Computed values

crystal; space group; case; theory; remark; result
the gas-phase ion-pair formation e⁻ + SiHF3 → SiHF2⁺ + F⁻ + e⁻; -; -; ωB97M-V//ωB97X-D3(BJ); not checked against measurements; thermodynamic threshold (T = 0 K) 11.93 eV
beta-Si3N4; -; C-O pair (C_N–O_i), charge +2, C1 symmetry, local vibrational mode: the highest of 2, shared by the defect's O and C; r²SCAN; -; "fraction of the mode's kinetic energy localized on the defect's C atom 0.64; fraction of the mode's kinetic energy localized on the defect's O atom 0.26; kinetic energy fraction of the mode localized on a Si neighbor at 1.85 Å from the defect C 0.02; polar angle θ of the displacement relative to c (defect C) 75 °"
gaseous CH3CHCHCCH; -; 10 Pa in a N2 background of 100 Pa; unimolecular rate theory on PBE0-D3(BJ); "the same calculation in ωB97M-V missed its lab check on main-group rates; faster routes may be missing"; "log₁₀ k_uni,tot (s⁻¹), upper bound for one-step decomposition at T = 100 °C -29.6; log₁₀ k_uni,tot (s⁻¹), upper bound for one-step decomposition at T = 200 °C -19.8; log₁₀ k_uni,tot (s⁻¹), upper bound for one-step decomposition at T = 300 °C -13.4; log₁₀ k_uni,tot (s⁻¹), upper bound for one-step decomposition at T = 400 °C -8.9; temperature for an upper-limit total one-step unimolecular decomposition rate of 0.01 s⁻¹ 645 °C"
amorphous TiO2 with 4.1 OH/nm²; -; reaction SiMe2(NMe2)2 → SiMe2(NMe2)* + NMe2* (SiMe2(NMe2)2 = bis(dimethylamino)dimethylsilane), in-plane cell area 1.46 nm², pressure of the gas 10 Pa; transition-state theory on HSE06-D3(BJ)//r²SCAN+rVV10; "r2SCAN+rVV10 missed its lab check on sticking probabilities; a lower path may exist; one patch of a glass that a learned potential made; the product can fall back, so it assumes a further step that takes 1 s; with estimated vibrations"; "common logarithm of the net per-site reaction rate in s⁻¹ at 150 °C, competition from other reactions ignored -3.3; common logarithm of the net per-site reaction rate in s⁻¹ at 250 °C, competition from other reactions ignored -4.3; common logarithm of the net per-site reaction rate in s⁻¹ at 350 °C, competition from other reactions ignored -6.5; common logarithm of the net per-site reaction rate in s⁻¹ at 450 °C, competition from other reactions ignored -8.1"
aqueous [Ga(C6H5O)(H2O)5]²⁺ ion; -; "octahedral, singlet, ligand bound by 1 phenolic O; ligand, in any protonation state: phenolate"; ωB97M-V/SMD//B3LYP-D4 with no outer waters; -; "HOMO energy level (E_HOMO) -8.592 eV; energy of the lowest unoccupied molecular orbital (which may be diffuse) 0.240 eV; ΔE_solv (continuum model) -987.0 kJ mol⁻¹; electric dipole moment with respect to the center of mass 20.17 D"
orthorhombic Ru2Si; Pnma; suspended (100)-oriented film, 0.44 nm in thickness,, 10-atomic-layer slab, Ru-terminated on both sides, unrelaxed spacing of 0.18 Å to the subsurface Si layer; r²SCAN; "this method missed its lab check on elements' work functions; magnetic here, unlike the bulk, perhaps spuriously"; workfunction ϕ 4.49 eV
the gas-phase dissociation GaMe2I⁻ → GaMe2 + I⁻; -; -; ωB97M-V//ωB97X-D3(BJ); not checked against measurements; 0 K dissociation energy 1.07 eV
reaction Ru(C6H6)(chd)* + O* → Ru(cyclo[CH2CHCHCHCHCH])(C6H6)* + OH* on Ru(10-15); -; chd: 1,3-cyclohexadiene; r²SCAN+rVV10//rev-vdW-DF2; the same calculation in rev-vdW-DF2 missed its lab check; activation energy relative to the separately adsorbed reactants 2.29 eV
Hf0.5Zr0.5O2:Ca (Pca2₁, 3.12% cation-site substitution, 1.56% of O sites vacant for charge balance); -; film orientation (001), biaxial strain -1%, alloy model: one Zr16Hf15CaO63 SQS, domain state: single, tensor axes: 1 = long axis, 3 = P direction from the fluorite reference; LDA; not checked against measurements; effective piezoelectric coefficient d33,f of a clamped film along the film normal -3.05 pm/V
reaction cyclo[CH(SiH)CHCHCHCH]* → (Cp)* + SiH* on Si-terminated TaSi2(10-12); -; -; r²SCAN+rVV10//rev-vdW-DF2; not checked against measurements; energy change of the surface reaction, each species adsorbed on its own 0.00 eV
c-BN; -; H interstitial defect (H_i), q = -1; PBEsol; -; "minimum principal value of the onsite force-constant tensor Φ_ii of the hydrogen atom 12.5 eV/Å²; H self-force constant in the principal direction of intermediate stiffness 12.5 eV/Å²; H self-force constant along the stiffest principal axis 19.7 eV/Å²"
amorphous Ta2O5 with 4.7 OH per nm²; -; "reaction O-H* + Ru(EtCp)2 → O-Ru(EtCp)* + EtCpH (Ru(EtCp)2 = bis(ethylcyclopentadienyl)ruthenium) at a full inhibitor layer of ethanol (bound by EtOH + OH* → C2H5O* + H2O; 4.7 per nm²), less one molecule per cell,, 1.27 nm² cell"; rev-vdW-DF2//r²SCAN+rVV10; "not checked against measurements; from a constrained structure, not a true saddle; one patch of a glass that a learned potential made; the slab has a lower form"; "apparent barrier (transition state vs. separated reactants) 1.02 eV; barrier height measured from the adsorbed state 1.73 eV; shift of the transition-state energy by the inhibitor, inhibited less uninhibited surface, each at its best site 0.75 eV"
polar o-phase (Pca21) HfO2 (010) film with 8 layers of metal ions and vacuum on both sides; -; polar axis along c, clean surfaces; r²SCAN+rVV10; not checked against measurements; "CN_eff (cation layer 1 from the surface, two-face average) 5.4; CN_eff (cation layer 2 from the surface, two-face average) 6.8; CN_eff (cation layer 3 from the surface, two-face average) 6.9; CN_eff (cation layer 4 from the surface, two-face average) 6.8"
CrB-type ZrAl; Cmcm; r2SCAN-relaxed structure, a < c < b; HSE06 + Boltzmann transport with a constant mean free path; "the same calculation in r2SCAN missed its lab check; so anisotropic that a polycrystal's value can lie far from the mean"; "ordinary Hall coefficient R_0 at 295 K in a weak field parallel to a (negative for electron-like carriers) 12.5 ×10⁻¹⁰ m³/C; ordinary Hall coefficient for B ∥ b and ω_cτ ≪ 1 at 295 K (R_H < 0 for electrons) 1.12 ×10⁻¹⁰ m³/C; R_H (ordinary, B → 0, B ∥ c, T = 295 K, negative if electron-like) 1.26 ×10⁻¹⁰ m³/C; direction-averaged ordinary low-field Hall coefficient R_H at 295 K (negative for electrons) 4.96 ×10⁻¹⁰ m³/C"
AlN (wurtzite), Ga content 12.5% and Y content 12.5% of cation sites; -; zero stress, one Al36Ga6Y6N48 special quasirandom structure (SQS); r²SCAN+rVV10; -; "mean Born effective charge of nitrogen at right angles to the c axis -2.66 e; mean BEC of N along c -2.79 e"
amorphous oxide of In and Ga in the atomic ratio 1:2; -; "nearest metal to an H on metal at an O vacancy holding one H (charge -1; with two electrons trapped on metals)"; LAK on r²SCAN geometries; "such values missed their lab check; a learned potential made the glass; some sites may ionize in a larger cell; most sites are probably less stable than at charge +1"; "mean absolute ⁷¹Ga quadrupolar coupling constant C_Q over 4 sites where that atom is Ga 23.5 MHz; minimum magnitude of C_Q(⁷¹Ga) over 4 such Ga sites 14.0 MHz; absolute ⁷¹Ga C_Q (highest of 4 sites where that metal is Ga) 36.1 MHz; site-to-site variation (1σ) in the magnitude of the ⁷¹Ga nuclear quadrupole coupling constant C_Q among 4 gallium sites 9.3 MHz"
Y3Al5O12 garnet; -; Cu interstitial defect (Cu_i); HSE06; this charge state isn't settled; "nearest-neighbor Cu-O distance (charge state +3) 1.80 Å; nearest-neighbor Cu-O distance (charge state +2) 1.80 Å; nearest-neighbor Cu-O distance (charge state +1) 1.78 Å; nearest-neighbor Cu-O distance (charge state -1) 2.00 Å"
alpha-quartz SiO2; P3221; Tc at the Si position (TcSi), ground-state configuration in each charge state; r²SCAN; "the spin is unsure; the supercell may bias an open shell's anisotropy; not checked against measurements"; "slope of the defect formation energy versus biaxial strain in the (001) plane (tensile positive) for charge state 0 -19 meV/%; dE_f/dε for uniaxial stress ∥ [100] (ε > 0 in tension, q = 0, min. over orientations) -11 meV/%; rate of change of the formation energy with uniaxial-stress tensile strain along [100], q = 0, highest value over orientations -3 meV/%"
clean Al(110) surface after uptake of 2.2 I atoms/nm²; -; reaction HI(g) → I(surface) + 1/2 H2(g), surface area of 0.90 nm² per cell; RPBE//r²SCAN+rVV10; r2SCAN+rVV10 missed its lab check; avg. reaction energy, zero to current coverage -1.26 eV
AlN; -; O-vacancy pair (ON–VN), ground-state configuration in each charge state; DD-r²SCAN; not checked against measurements; "minimum eigenvalue of the elastic dipole tensor P(q = -1), electron chemical potential at the VBM (positive for a defect that expands the host) -2.0 eV; P_2 (principal elastic dipole components ordered P_1 ≤ P_2 ≤ P_3, positive = expansive), q = -1, E_F = E_VBM 4.4 eV; P_max(q = -1, E_F = E_VBM), largest eigenvalue of the elastic dipole tensor (positive = expansion) 4.9 eV"
[AuBr3(H2O)] species in an aqueous medium; -; square-planar geometry, singlet state; ωB97M-V/SMD//B3LYP-D4 with 12 explicit outer waters; -; total IAO charge of the explicit outer hydration shell 0.16 e
an O vacancy in amorphous Ga-Zn oxide (Ga:Zn = 1:5); -; 150-atom sample no. 6; HSE06; "a learned potential made the glass; not checked against measurements; corrected for the glass's own relaxation"; percolation threshold energy for long-range hopping above the most stable site, charge state +2 1.30 eV
Ir(111), with a quarter layer of O in fcc hollows (2×2); -; "Si atom (in Cl2Si; bonded to 2 Cl, and to O and Ir of the surface) of reacted SiHCl3 (split into Cl2Si (on Ir and O), H (on O) and Cl (on Ir)), coverage 0.98 per nm²"; PBEsol ΔSCF on r²SCAN+rVV10 geometries; "not checked against measurements; other products may be lower"; Si 2p3/2 CLS after adding the surface's pre-adsorption work function (ref. Si bonded to H and 3 Cl in SiHCl3 gas) -2.30 eV
OH-terminated a-WO3 (4.1 OH/nm²) as a model for tungsten native oxide; -; reaction HfCp(OMe)3 → Hf(C5H5)(OMe)2* + OMe* (HfCp(OMe)3 = (cyclopentadienyl)trimethoxohafnium), A = 1.46 nm² per cell; ωB97M-V//r²SCAN+rVV10; "not checked against measurements; one patch of a glass that a learned potential made; other bonds change too"; ΔE, separated reactants → adsorbed products -1.61 eV